According to HSE06+D3(BJ)//r²SCAN+rVV10, Ni_6 on β-Si<sub>3</sub>N<sub>4</sub>(10-10) (4.5 NH<sub>2</sub> nm⁻² and 4.5 NH nm⁻²) (best structure from the search, no reaction with the substrate) (remark: the same calculation in r2SCAN+rVV10 missed its lab check; an atom lies within the surface; rests on an intact structure that is metastable against reacting with the surface; the program warned about an electronic state) has a splitting energy into 4-atom + 2-atom adsorbed clusters of 1.31 eV.
According to DD-r²SCAN, a silicon dopant on a hafnium site adjacent to a carbon dopant on an oxygen site in monoclinic hafnium dioxide (P2<sub>1</sub>/c, monoclinic) (O site surrounded by 4 Hf atoms averaging 2.20 Å away, m<sub>tot</sub>(q = +2) = 0 μB, m<sub>tot</sub>(q = +1) = 1 μB, q = +2 not in its ground-state configuration) (remark: it has rearranged away from the named sites; one charge is never the lowest (negative U); the host also self-traps holes; such values missed their lab check) has a vertical emission energy for radiative hole capture at charge state +1 of 1.40 eV and a vertical excitation energy from the VBM to the defect level, initial charge state +2 of 4.01 eV.
According to DFT (r2SCAN), a strontium dopant on a zirconium site adjacent to a silicon dopant on a zirconium site in monoclinic zirconium oxide (P2<sub>1</sub>/c, monoclinic) (charge -2, C1 symmetry, local vibrational mode: the 2nd highest of 3, mainly a stretch of O-Si) (remark: the structure may be metastable in r2SCAN) has a normalized kinetic energy distribution (KED) weight in the mode for a neighboring O atom 1.63 Å away from the defect's Si of 0.60 and a mode kinetic energy fraction on the defect Si of 0.30.
According to rev-vdW-DF2, N(ads) on Ru(0001) precovered by 1,3-cyclohexadiene at 1.9 molecules per nm² (1.59 nm² cell, chd: 1,3-cyclohexadiene) has a smallest bond length between N of the adsorbate and Ru of the surface of 1.91 angstrom.
According to RPBE//rev-vdW-DF2, Co(tmeda)Cl2 adsorbed on Si-terminated CoSi2(111) precovered with 5.4 CH3 per nm² (1.49 nm² cell, tmeda: tetramethylethylenediamine) (remark: the same calculation in rev-vdW-DF2 missed its lab check on clean surfaces; the surface itself rearranges; an adsorbed state may be short-lived; the clean surface was searched harder than the layer) has a shift in adsorption energy vs. the clean surface (positive if weaker) of 0.39 eV.
At the level of a mean-field microkinetic model on r²SCAN+rVV10//rev-vdW-DF2 (worse than guessing on published processes), thermal ALD of MoSi2 on Si-terminated hexagonal MoSi2(10-11) from Mo((CH3)3CN)2(N(CH3)2)2, then Si2Cl6, then H2 (doses: 10 Pa for 2 s then 100 Pa for 10 s then 100 Pa for 10 s, with 5 s purges) (remark: this model missed its lab check; growth from the precursor alone may be false; the model has no sink for the precursor's carbon, so any that stays limits growth; some by-products' volatility is assumed; saturation is unsure, as dense layers rebuild the surface; no growth of MoSi2, with solid Si3N4 favoured; that may be false, as this functional puts deposition too far uphill; not yet steady; a gap in growth may be false, as a full layer can jam in the model) shows a net Mo GPC at 400 °C of 0.00 atoms/nm² and a net Si GPC at 400 °C of 0.077 atoms/nm².
At the DFT (r2SCAN) level, an O atom (bonded to 1 In and 2 Ga; to 3 Ga without the defect; 3.14 Å from the defect) at an O vacancy holding one H (charge +1; as H on metal; the missing O was bonded to 1 In and 2 Ga; nearest metals Ga at 1.8 Å, In at 2.3 Å, Ga at 3.0 Å, Ga at 3.6 Å and Ga at 3.7 Å) in amorphous indium-gallium oxide (1:5 In:Ga) (remark: such values missed their lab check; a learned potential made the glass; includes a lasting rearrangement of the glass; the sign means little, as η is near 1) shows a NQCC C_Q for ¹⁷O of 4.48 MHz and an asymmetry η<sub>Q</sub> of the quadrupole coupling tensor of 0.91.
According to transition-state theory on RPBE with PBEsol's prefactor, a single Pt atom adsorbed on the Rh(111) surface at a biaxial tensile strain of 1.5% (remark: not checked against measurements; only a scale, as the barrier is under 3 kT) has a surface-diffusion hop rate per path, lowest-barrier direction, 400 °C of 8.4e+10 s⁻¹.
According to r²SCAN with half a core hole, an O atom (neighbours In at 2.11 Å (which has 6 O), In at 2.14 Å (5 O), In at 2.15 Å (6 O), In at 2.25 Å (6 O)) in amorphous In2O3 (defect-free, quenched sample 6, 1 eV broadening, energy scale calibrated to ZnO's measured peak) (remark: such values missed their lab check; a learned potential made the glass) has an O K-edge absorption threshold (taken at a cross-section of 0.25 Mb) of 531.93 eV, an O K-edge XAS centroid (528–548 eV) of 538.40 eV, an energy position of peak 1 of 2 in the O K-edge X-ray absorption near-edge structure of 534.3 eV and a position of the 2nd of 2 oxygen K-edge absorption peaks of 538.8 eV.
According to harmonic transition-state theory on RPBE//rev-vdW-DF2, the reaction Ir(CH2CHCHCH2)(Cp)* → Ir(CH2CHCHCH2)* + (Cp)* on Ir(211) precovered with 7.7 NH per nm² (simulation cell of 1.82 nm² in the surface plane) (remark: any barrier to entering the layer is left out; may be too fast, as any rise to the separated fragments isn't counted) has a decadic logarithm of the reactive sticking coefficient at 300 °C in the absence of blocking by the layer of -31.1.
According to DFT (r2SCAN), a suspended (111)-oriented film, 1.24 nm in thickness, of titanium disilicide (Fddd, orthorhombic) (a the shortest and c the longest lattice parameter, 20-atomic-layer film, Si-terminated top and bottom by a cut 0.28 Å above the next Si layer, H coverage of 4.4 atoms/nm² as an ordered layer on the top face) has a density of states at the Fermi energy per conductor atom of 0.369 states/(eV atom).
According to DFT (LDA), hafnium- and carbon-doped cubic rocksalt Al<sub>0.67</sub>Sc<sub>0.33</sub>N (2.08% of cation sites and 2.08% of anion sites, respectively) (0 GPa, Al<sub>31</sub>Sc<sub>16</sub>HfCN<sub>47</sub> quasirandom supercell, single configuration) (remark: the same calculation in r2SCAN+rVV10 missed its lab check) has an energy relative to the wurtzite phase of 1.5 meV per formula unit.
According to HSE06 on r²SCAN geometries, an O atom (bonded to 2 Ga and 2 Zn; 3.69 Å from the defect) at an O vacancy with one H 3.3 Å away (charge -1; as H on metal; the missing O was bonded to 2 Ga and 1 Zn; the metals nearest to the vacant site are In at 1.5 Å, Ga at 1.8 Å, Zn at 2.1 Å, In at 3.2 Å and Ga at 3.3 Å) in amorphous In-Ga-Zn oxide (In:Ga:Zn = 1:2:1) (remark: such values missed their lab check; a learned potential made the glass; metals trap two of the electrons, and in HSE06 such forms are almost never as stable as charge +1; the sign means little, as η is near 1) has a NQCC C_Q for ¹⁷O of -2.15 MHz.
According to HSE06 on r²SCAN geometries, O_Sb substitutional defect at a 90° Shockley partial with Sb core in aluminium antimonide (F-43m, cubic) (Burgers vector 1/6⟨112⟩, line along ⟨110⟩, glide plane (111), core structure: glide set, with the double-period reconstruction, one defect per 17.5 Å of line) (remark: the same calculation in r2SCAN missed its lab check in Si; includes the potential of a charged line, which depends on the cell) has an E<sub>b</sub> to the dislocation (E<sub>b</sub> > 0 attractive), E<sub>F</sub> − E<sub>VBM</sub> = 0.31 eV of 1.55 eV and an E<sub>b</sub> to the dislocation (E<sub>b</sub> > 0 attractive), E<sub>F</sub> − E<sub>VBM</sub> = 1.01 eV of 2.40 eV.
At the hybrid DFT (HSE06) level, a carbon interstitial defect in diamond-cubic germanium (remark: an unsure finite-size correction; a lower state may be missing; a charge may not be stable; unreliable, as a larger cell changes the relaxation energy greatly; this method missed its lab check on levels) shows a relaxation energy for electron capture in charge state +1 of 0.19 eV.
At the DFT (r2SCAN) level, a Zn atom (bonded to 4 O and 1 H; to 4 O without the defect; 2.08 Å from the defect) at an O vacancy with one H 3.7 Å away (charge -1; as H on metal; the missing O was bonded to 2 Ga and 1 Zn; the metals nearest to the vacant site are Zn at 1.4 Å, In at 1.9 Å, Zn at 2.3 Å, Ga at 3.0 Å and Zn at 3.3 Å) in amorphous indium gallium zinc oxide with an atomic ratio of In:Ga:Zn = 1:1:2 (remark: such values missed their lab check; a learned potential made the glass; metals trap two of the electrons, and in HSE06 such forms are almost never as stable as charge +1) shows a C_Q (e²qQ/h) of ⁶⁷Zn of -12.9 MHz and an asymmetry η<sub>Q</sub> of the quadrupole coupling tensor of 0.27.
At the CCSD(T)//ωB97X-D3(BJ) level, the gas-phase dissociation BCl3(NMe3) → BCl3 + NMe3 (remark: not checked against measurements) shows a bond strength (BDE, 0 K) of 1.43 eV.
At the optB86b-vdW level, a parallel bilayer of CdI2-type ZnCl2 on GaS sliding from AbbA BcA to AbbA CaB stacking (atomic planes listed from the bottom, A/B/C for anions, layers strained to share one in-plane unit cell) (remark: not checked against measurements) shows a lattice parameter of 3.573 angstrom, a change in the electrostatic potential jump, upper minus lower vacuum of 15.6 mV, a half the magnitude of the change in 2D out-of-plane polarization on switching of 0.069 pC/m and a peak interlayer shear stress (out of AbbA BcA stacking) of 246 MPa.
According to hybrid DFT (HSE06), Be on Si's site next to Sc on Si's site in 4H-SiC (P63mc) (4H polytype, charge 0, spin 1/2, on the quasi-cubic site of Si and the quasi-cubic site of Si, about C1 symmetry, nucleus: C with 4 Si at 1.88 to 1.89 Å, 2.88 Å from the atom with the most spin) has an isotropic ¹³C hyperfine coupling constant of 12.9 MHz, an axial component b of the carbon-13 hyperfine tensor (A∥ = a + 2b) of 3.67 MHz, a spin density integrated over the atom's Voronoi cell of 0.034 electrons, a s-orbital spin population in the atom's PAW sphere of 0.002 electrons and a local p-channel spin population (PAW-sphere projection) of 0.019 electrons.
At the ωB97M-V/SMD//B3LYP-D4 with 12 explicit outer waters level, the acid dissociation [Sn(CH<sub>3</sub>N<sub>5</sub>)(OH)(H<sub>2</sub>O)<sub>2</sub>]⁺ ⇌ [Sn(CH<sub>2</sub>N<sub>5</sub>)(OH)(H<sub>2</sub>O)<sub>2</sub>] + H⁺ in water (ligand, in any protonation state: 5-aminotetrazolate) (remark: this method missed its lab check; the method's mean absolute error on like measurements is 1.6 log units) shows a pKa value at 25 °C of 2.1 and a standard-state reaction Gibbs free energy (25 °C) of 12.1 kJ/mol.
According to hybrid DFT (HSE06), a tungsten dopant on a gallium site in ZB gallium(III) arsenide (charge 0, spin 1/2, about D2d symmetry, nucleus: W with 4 As at 2.45 Å, part of the defect and with the most spin) (remark: transition-metal guests' couplings missed their lab check; the ground state is unsure; the orbital term is left out, and may be large; the isotropic part lacks core polarization; in a test radical the isotropic part was over 25% off the all-electron value) has a b(¹⁸³W) (hyperfine tensor with A∥ = a + 2b) of 20.8 MHz.
According to DFT (LDA), rutile TiO<sub>2</sub> with 2 Sc_Ti and 1 V_O per 8-f.u. cell ((110) layer lattice-matched by strain to SnO<sub>2</sub>, lowest in energy of the arrangements tried, Cm space group) (remark: not checked against measurements; for one orientation of the dopants; the film keeps a shear from its dopants' order) has an in-plane misfit strain from the basal lattice constant (tensile positive) of 2.80 % and a c-parameter misfit strain imposed on the film plane (+ tensile, − compressive) of 5.59 %.
According to DFT (r2SCAN), a carbon dopant on a magnesium site in magnesium zinc selenide MgZn<sub>7</sub>Se<sub>8</sub> (F-43m, cubic) (ordered phase of the alloy) has a carbon Bader net charge at a total defect charge of +2 of -0.41 e, a carbon Bader net charge at a total defect charge of +1 of -0.43 e and a carbon Bader net charge at a total defect charge of 0 of -0.15 e.
According to r²SCAN-D4/SMD//B3LYP-D4, the aqueous cleavage of the Si-N bond of Si(SiH3)3-NHSiH3 (a cluster model of silicon-rich nitride) by water (helped by H3PO4) (3 further explicit waters, etchant at 1 mol/L, direct path with no adduct) (remark: this method missed its lab check) has a ΔG<sub>RC</sub> relative to isolated reactants (T = 25 °C) of 33.1 kJ/mol, a ΔG‡ relative to separated reactants (Si-O forming, Si-N breaking, H transfer, 25 °C) of 43.7 kJ/mol and a ΔG of the product complex vs. separated reactants (25 °C) of -19.5 kJ/mol.
According to DD-RSH-CAM, Zr on Mg's site in MgZnSe2 (P-4m2) (an ordered alloy) has a r<sub>min</sub>(Zr–Se), charge state q = +2 of 2.54 angstrom, a Zr displacement from the ideal lattice site, charge state +2 of 0.01 angstrom, a r<sub>min</sub>(Zr–Se), charge state q = 0 of 2.66 angstrom and a Zr displacement from the ideal lattice site, charge state 0 of 0.02 angstrom.
According to DFT (r2SCAN), polar o-ZrO<sub>2</sub> co-doped with cation-site Y (3.12%) and anion-site Cl (1.56%) (fully relaxed (zero stress), one Zr<sub>31</sub>YO<sub>63</sub>Cl SQS realization, single ferroelectric domain, Voigt axes 1 ∥ long lattice vector and 3 ∥ P counted from fluorite) (remark: not checked against measurements) has a second-order elastic constant C11 of 340 GPa, a second-order elastic constant C22 of 368 GPa, a second-order elastic constant C33 of 362 GPa, a second-order elastic constant C23 of 119 GPa, a second-order elastic constant C13 of 95 GPa and a second-order elastic constant C12 of 130 GPa.
At the HSE06 on r²SCAN geometries level, a Ga atom (bonded to 4 O; 3.49 Å from the defect) at interstitial H (charge -1; as a hydroxyl; nearest metals Zn at 2.3 Å, In at 2.6 Å, In at 2.6 Å, Zn at 2.9 Å and In at 3.0 Å) in amorphous indium gallium zinc oxide with an atomic ratio of In:Ga:Zn = 4:1:1 (remark: such values missed their lab check; a learned potential made the glass; it may ionize in a larger cell; metals trap two of the electrons, and in HSE06 such forms are almost never as stable as charge +1) shows a ⁷¹Ga quadrupolar coupling constant C_Q of -6.1 MHz.
At the HSE06 on r²SCAN geometries level, an O atom (bonded to 3 In and 1 Ga; to 2 In and 1 Ga without the defect; 2.84 Å from the defect) at an O vacancy with one H 3.6 Å away (charge -1; as H on metal; the missing O was bonded to 1 In and 2 Ga; the metals nearest to the vacant site are In at 1.5 Å, Ga at 1.7 Å, In at 2.5 Å, Ga at 3.0 Å and Ga at 3.3 Å) in amorphous indium-gallium oxide (1:2 In:Ga) (remark: such values missed their lab check; a learned potential made the glass; metals trap two of the electrons, and in HSE06 such forms are almost never as stable as charge +1) shows a NQCC C_Q for ¹⁷O of -1.68 MHz.
At the r²SCAN on r²SCAN+rVV10 geometries level, 2H-WSe2 (P63/mmc) with O on 2.08% of the Se sites (6.7×10²⁰ cm⁻³) (bulk layered crystal, periodic array of neutral dopants, at the undoped r2SCAN+rVV10 lattice, no spin-orbit coupling) (remark: not checked against measurements) shows a change in VBM energy due to doping, with the host atom cores as reference of 0.041 eV, a retained spectral weight at the valence band maximum (VBM) of 96 %, an O-projected weight of the valence-band edge of 1.3 %, an E<sub>C</sub>(doped) − E<sub>C</sub>(undoped) with the host cores aligned of 0.040 eV, an unfolded weight at the conduction band edge E<sub>c</sub> of 96 % and an O contribution to the conduction band minimum of 0.3 %.
At the r²SCAN with HSE06 band edges level, a potassium interstitial defect in trigonal yttrium oxide fluoride (using elemental reference phases for the atomic chemical potentials) (remark: a lower state may be missing; not converged with the cell's size; not checked against measurements) shows a formation energy (E<sub>F</sub> = E<sub>g</sub>/2) of 2.28 eV and a thermodynamically stable charge state at E<sub>F</sub> = E<sub>VBM</sub> + E<sub>g</sub>/2 of 1 e.
According to DFT (PBEsol), polar Pca2₁ Hf<sub>0.25</sub>Zr<sub>0.75</sub>O<sub>2</sub> containing Al on 6.25% of cation sites together with compensating O-site vacancies on 1.56% of O sites (fully relaxed (zero stress), one Zr<sub>23</sub>Hf<sub>7</sub>Al<sub>2</sub>O<sub>63</sub> SQS realization, single ferroelectric domain, Voigt axes 1 ∥ long lattice vector and 3 ∥ P counted from fluorite) (remark: not checked against measurements) has a second-order elastic constant C11 of 309 GPa, a second-order elastic constant C22 of 371 GPa, a second-order elastic constant C33 of 377 GPa, a second-order elastic constant C23 of 127 GPa, a second-order elastic constant C13 of 96 GPa and a second-order elastic constant C12 of 124 GPa.
At the HSE06-D3(BJ)//r²SCAN+rVV10 with a ωB97M-V cluster correction level, the reaction Ge2H5* + H* → GeH2* + GeH4(g) (elimination from an adsorbed fragment; the group's GeH3 leaves with the other site's H, and its Ge atom bonds to that site) at two bonded surface atoms (Ge-Ge2H5 and Ge-H) on Si(110) (rest of the surface covered with H) (periodic cell with a 1.25 nm² cross section) (remark: not checked against measurements; the saddle may be that of another motion) shows a forward barrier, largest rise from a minimum to a saddle point of 2.55 eV and an E<sub>b</sub>,rev (largest rise from a minimum to a transition state) of 0.87 eV.